Computed values

PBE0-D3(BJ)/SMD//B3LYP-D4 with no outer waters predicts that [Ru(C2H8N2)(H2O)4]³⁺(aq) + C2H8N2(aq) ⇌ [Ru(C2H8N2)2(H2O)2]³⁺(aq) + 2 H2O (ligand, in any protonation state: ethylenediamine) (remark: the same calculation in ωB97M-V/SMD missed its lab check; the method's mean absolute error on like measurements is 8.8 log units) has a decadic logarithm of the complexation constant at 25 °C of 25.1.

DLPNO-CCSD(T)/CBS//B3LYP-D4 plus ωB97M-V/SMD solvation with no outer waters predicts that the aqueous equilibrium [Zn(H2O)6]²⁺ + C3H5NO2S²⁻ ⇌ [Zn(C3H5NO2S)(H2O)2] + 4 H2O (ligand, in any protonation state: L-cysteinate) (remark: the same calculation in ωB97M-V/SMD missed its lab check; the method's mean absolute error on like measurements is 9.5 log units) has a decadic logarithm of the complexation constant at 25 °C of 29.4.